First-principles data

Within PBEsol, Cs2KInH4 (space group Cm) is found to have a mean atomic volume of 25.2 Å³ per atom.
Within r2SCAN+rVV10, TaW5Mo (space group Fmm2) is found to have a calculated band gap of 0.00 eV.
Within MACE-MPA-0 (machine-learned potential), Ti3CrCN (space group Amm2) is found to have a minimum optical phonon frequency ω_min at the Γ point (imaginary modes negative) of -40.96 cm⁻¹.
Pt5Se6Te4 (space group P-3m1) was studied in LDA, where its density of states N(E) averaged over approximately EF ± 0.4 eV equals 0.384 states/eV per atom.
Within optB88-vdW, In4PbGe3Te4 (space group Pm) is found to have a calculated band gap of 0.00 eV.
Hf4RuRh (space group P4/mmm) was studied in r2SCAN, where its density of states N(E) averaged over approximately EF ± 0.2 eV equals 0.691 states/eV per atom.
Y2Mn3FeSi4 (space group P-4m2) (+4.5% shear deformation between [001] and [110]) was studied in PET-OMat-S (machine-learned potential), where its strain energy equals 8.342 meV/atom and its shear stress component equals 3.841 GPa.
Within MACE-MPA-0 (machine-learned potential), SrYMg4Pt2 (space group Amm2) (+2% uniaxial strain along [100], other dimensions held) is found to have a strain energy of 2.297 meV/atom and a σ_uniaxial (tensile > 0) of 1.560 GPa.